First-principles data

* initially bare AlN(10-10), after replacing 3.2 N per nm² by 3 F each, 0.93 nm² cell: HSE06//r2SCAN+rVV10 vacuum level shift relative to the unmodified surface, referenced to the electrostatic potential deep in the slab 3.76 eV